amorphous SiO2 with 4.1 OH/nm², reaction O-H* + HfCl4 → O-HfCl3* + HCl at a full inhibitor layer of butanoic acid (bound by nPrCOOH + OH* → C4H7O2* + H2O; 3.4 per nm²), less one molecule per cell,, A = 1.45 nm² per cell
functional: ωB97M-V//r2SCAN+rVV10
remark: not checked against measurements; one patch of a glass that a learned potential made; the slab has a lower form
reaction energy (from the separated reactants to the adsorbed products): -1.24 eV

fcc Rh Σ3 (441)/(225) [1-10] asymmetric tilt grain boundary
functional: r²SCAN
remark: not checked against measurements
work of separation: 4.54 J/m²

amorphous In-Ga oxide (In:Ga = 3:1), In atom (with a share of the trapped electrons; neighbours O at 2.10, 2.14, 2.19, 2.21 and 2.32 Å; nearest metal In at 3.00 Å; 2.23 Å from the defect) at an O vacancy (charge 0; the missing O was bonded to 3 In; nearest metals In at 1.8 Å, In at 2.2 Å, In at 2.3 Å, In at 2.8 Å and Ga at 3.8 Å)
functional: r2SCAN ΔSCF
remark: not checked against measurements; a learned potential made the glass
core-level In 3d binding-energy shift (relative to its element's mean in the defect-free film): -0.31 eV

N_O in amorphous In-Ga-Zn-O (In:Ga:Zn = 1:4:1), O site, host d(O–Ga) = 1.85, 1.90, 2.13 Å and d(O–Zn) = 2.20 Å, EF = E_CBM, μ = ½E(N2) and ½E(O2)
functional: HSE
remark: a learned potential made the glass; not checked against measurements, and a related check on crystals missed; a single hole may be bound too weakly; one site in one model
formation energy (charge 0): 4.72 eV

H-terminated Si(110) except at the reaction site, reaction SiH2Cl2(g) → SiH2Cl* + Cl* (dissociative adsorption) at two top atoms that surface each other across a trough (bare Si and bare Si), A = 1.25 nm² per surface cell
functional: r2SCAN+rVV10
Si-Si distance at the transition state (a bond that the reaction forms): 3.39 Å
Cl-Si distance at the transition state (a bond that the reaction forms): 2.53 Å
Si-Cl distance at the transition state (a bond that the reaction breaks): 2.15 Å
lower bound on the transition state's imaginary frequency: 84 cm-1

baddeleyite-type HfO2, missing O atom next to an In dopant on a Hf site (VO–InHf), O site, CN = 3 (Hf), d_avg = 2.08 Å, M = 1 μB (q = +2), 0 μB (q = +1)
functional: HISS
remark: the host itself traps this carrier about as well; this method missed its lab check
transition level above valence band (+2/+1): 0.73 eV
transition level below conduction band (+2/+1): 5.85 eV

amorphous InGaZnO4 with OH (rearranged, 1.7 HCl adsorbed per nm²), reaction HCl(g) → HCl(surface, split or whole), surface area of 1.16 nm² per cell
functional: rev-vdW-DF2//r2SCAN+rVV10
remark: not checked against measurements; a rebuilt layer, which a real surface needn't reach; one patch of a glass that a learned potential made
mean reaction energy (from zero up to this coverage): -1.70 eV
mean reaction energy (from 0.9 per nm² up to this coverage): -1.48 eV

cluster of 6 Ti atoms on W(110), lowest-energy isomer identified, without surface reaction
functional: RPBE
remark: the same calculation in r2SCAN+rVV10 missed its lab check
binding energy per atom against isolated adatoms (positive if bound): 0.28 eV
energy to detach one atom as an isolated adatom: 0.40 eV
energy per atom relative to the bulk metal: -0.39 eV
binding energy per atom against free atoms (positive if bound): 5.21 eV
energy to split into adsorbed clusters of 4 and 2 atoms: 0.51 eV
energy to split into adsorbed clusters of 3 and 3 atoms: 0.57 eV

Si-Si bond-breaking attack of HF2⁻(aq) on the Si(OH)3-SiH3 cluster model of silicon, 3 extra explicit H2O, [etchant] = 1 M, associative alternative to the lowest pathway found
functional: PBE0-D3(BJ)/SMD//B3LYP-D4
remark: this method missed its lab check
Gibbs energy barrier at 25 °C (largest rise from the reactants or any minimum reached first): 59.1 kJ/mol

rutile-type TiO2 with 1 substitutional Zn on the Ti sublattice and 1 vacancy on the O sublattice per 16-formula-unit cell, lowest-energy configuration in the search, zero-stress geometry, symmetry Cm, a ≤ b along the parent rutile axes
functional: GGA-PBEsol
remark: the same calculation in PBEsol on the r2SCAN+rVV10 structure missed its lab check
optical permittivity along a: 6.71
optical permittivity along b: 6.71
optical permittivity along c: 7.92

gas-phase reaction Ge(iPr)Cl3 → GeHCl3 + propene
functional: PBE0-D3(BJ)
remark: not checked against measurements
activation enthalpy at 298 K (one step): 351.1 kJ/mol
activation entropy at 298 K and 1 bar (one step): -4 J/(mol K)

single Zn-for-Ir substitution 0.3 Å under the mixed Al–Ir termination of IrAl(110)
functional: rev-vdW-DF2
height of Zn above the clean surface's top atoms: 0.08 Å
displacement of Zn from the lattice site: 0.34 Å
distance from Zn to the nearest Al: 2.77 Å
distance from Zn to the nearest Ir: 2.78 Å
Bader charge of Zn: 0.00 e
largest displacement of a host atom: 0.25 Å